First-principles data

gas-phase dissociation MoCp2(OMe)⁻ → MoCp2⁻ + OCH3 by ωB97M-V//ωB97X-D3(BJ) (remark: not checked against measurements) -> fragmentation energy at 0 K 2.97 eV
Cl–Ni pair (neutral atoms, isolated), lowest potential curve found, separated-atom asymptote set to zero by scalar-relativistic Hartree-Fock (remark: not checked against measurements) -> V(r = 1.1 Å) 40.78 eV, V(r = 1.2 Å) 26.98 eV, V(r = 1.3 Å) 17.50 eV, V(r = 1.4 Å) 10.89 eV, V(r = 1.5 Å) 6.374 eV, V(r = 1.6 Å) 3.370 eV